DFT (PBEsol) gives Ga2AlBAs4 in P3m1 a crystallographic density Dx of 4.842 g cm⁻³, a ⟨dNN⟩ of 2.310 angstrom, a lattice parameter a of 3.837 angstrom, a lattice parameter c of 12.83 angstrom and an average distance from the As site to its first coordination shell of 2.363 angstrom. DFT-LDA gives ordered Sr₀.₅Ca₀.₅SnO₃ in P4/mmm, #123 a crystallographic density Dx of 5.968 g cm⁻³, a ⟨dNN⟩ of 2.166 angstrom, a lattice parameter a of 5.662 angstrom, a lattice parameter c of 4.002 angstrom and a mean bond length between the Sn site and its 6 nearest neighbours of 2.002 angstrom. DFT (PBE) predicts that LiHgSn in P6₃/mmc, #194 has a crystallographic density Dx of 7.739 g cm⁻³, a ⟨dNN⟩ of 3.004 angstrom, a lattice parameter a of 4.959 angstrom, a lattice parameter c of 6.573 angstrom and a mean bond length between the Hg site and its 11 nearest neighbours of 3.179 angstrom. DFT (PBEsol) gives ordered CaCd₀.₅Zn₀.₅O₂ in P4/mmm, #123 a crystallographic density Dx of 5.353 g cm⁻³, a ⟨dNN⟩ of 2.313 angstrom, a lattice parameter a of 4.646 angstrom, a lattice parameter c of 4.626 angstrom and a mean bond length between the Ca site and its 6 nearest neighbours of 2.320 angstrom.